Calculated properties

When a (11-20)-oriented hexagonal BaZnGe surface [P6_3/mmc, No. 194] (8.8 Å thick film) is calculated with DFT-PBEsol, the work function is 3.00 eV.

We ran DFT (r2SCAN) on a (11-20)-oriented rhombohedral SrNiGe2 surface [R-3m, No. 166] (6.0 Å thick film) and found that its work function is 3.34 eV.